DFT results

crystal, space group, system, theory, remark, pressure coefficient of ε(0/-1) − EV [meV/GPa], pressure coefficient of EC − ε(0/-1) [meV/GPa]
rhombohedral lanthanum aluminate, R-3c, "Ca_La, lowest-energy configuration for each charge state", DFT-HSE06, "rough, as the host's stress is far from linear; not checked against measurements", -1, -8